We ran r2SCAN on a Si dangling bond (backed by two O and one Ge) with added OH near the interface of SiO2 on Ge(001) (1.1 Å into the amorphous SiO2 from interface 2) (remark: one site in one model; a nearby site is lower; a lower state of another sort isn't counted; the site was built around H, so may be tight; a lower structure may be missing; not checked against measurements) and found that its binding energy (positive if bound) relative to a free OH radical (charge 0 before and after) is 5.59 eV.

We ran r2SCAN on a Si dangling bond (backed by three Si) with added OH near the interface of nitrided SiO2 on Si(001) (1.4 Å into the Si from interface 1) (remark: one site in one model; the site was built around H, so may be tight; a lower structure may be missing; not checked against measurements) and found that its binding energy (positive if bound) relative to a free OH radical (charge 0 before and after) is 4.71 eV, its binding energy (positive if bound) relative to a free OH radical (Fermi level at the VBM of Si) is 4.71 eV, its binding energy (positive if bound) relative to a free OH radical (Fermi level at mid-gap of Si) is 4.71 eV and its binding energy (positive if bound) relative to a free OH radical (Fermi level at the CBM of Si) is 4.52 eV.